triclinic LiNb2Po4OCl10 (P1) / r2SCAN+rVV10 / total magnetic moment per atom: 0.00 μB per atom
monoclinic C8H16MnN8O6 (P21/c) / r2SCAN+rVV10 / total magnetic moment per atom: 0.13 μB per atom
tetragonal NaSr2UF8 (I4/mmm) / r2SCAN+U / total magnetic moment per atom: 0.25 μB per atom
monoclinic Eu2BN2I (P21/m) / r2SCAN / total magnetic moment per atom: 2.33 μB per atom
triclinic Sr4Fe2WMoO12 (P-1) / r2SCAN+U / total magnetic moment per atom: 0.00 μB per atom
Co7P4 (P-6m2) / r2SCAN / total magnetic moment per atom: 0.00 μB per atom
hexagonal EuMg2Cu9 (P63/mmc) / r2SCAN / total magnetic moment per atom: 0.00 μB per atom
monoclinic La2FeCrO6 (P21/c) / r2SCAN+U / total magnetic moment per atom: 0.20 μB per atom
orthorhombic Ni14PtAl (Amm2) / r2SCAN / total magnetic moment per atom: 0.60 μB per atom
orthorhombic TlEuPS4 (Pnma) / r2SCAN+rVV10 / total magnetic moment per atom: 0.00 μB per atom
monoclinic SrPuO2I (P21/m) / r2SCAN+rVV10 / total magnetic moment per atom: 0.00 μB per atom
monoclinic Rb3ThPu2S6 (C2/m) / r2SCAN+rVV10 / total magnetic moment per atom: 0.92 μB per atom